the self-trapped-hole peroxide state (q = +2) in amorphous InGaZnO4 quenched at 3 K/ps (on atoms within a few Å of an O site at the top of the valence band, originally bonded to Ga at 1.86 Å, Zn at 2.01 Å, Ga at 2.08 Å, Zn at 2.16 Å, Fermi level at the conduction band minimum, against the perfect film) was studied in DFT-HSE06 (remark: a learned potential made the glass; not checked against measurements, and a related check on crystals missed; one site in one model; includes a lasting rearrangement of the glass), where its formation energy (charge +2) equals 3.48 eV.

Mo(111) with adsorbed MoO2(CH3)Br was studied in optB88-vdW//rev-vdW-DF2 (remark: the same calculation in rev-vdW-DF2 missed its lab check), where its formation energy (against Mo(s), HBr(g), CH4(g), H2O(g) and H2(g)) equals -5.13 eV.

O-precovered Ru(0001) (7.9 O per nm²) with adsorbed C2 (in-plane cell area 1.02 nm²) was studied in rev-vdW-DF2 (remark: this method missed its lab check on clean surfaces; the layer rearranges into a higher form than its reference, and a lower one may exist), where its formation energy (against CH4(g) and H2(g)) equals 4.21 eV and its change in adsorption energy from the clean surface (positive if weaker) equals 1.27 eV.